Computed values

CoCr4MgO8 (F-43m), for T = 300 K / r2SCAN+U / 50% thermal conductivity accumulation frequency at 100 nm grain size 119 1/cm / 90% thermal conductivity accumulation frequency at 100 nm grain size 289 1/cm
BaCs2S4Th (P2/m), for T = 300 K / r2SCAN+rVV10 / lattice thermal conductivity along the a axis 1.7 W/mK / lattice thermal conductivity κl in the b direction 2.4 W/mK / phonon thermal conductivity parallel to c 1.4 W/mK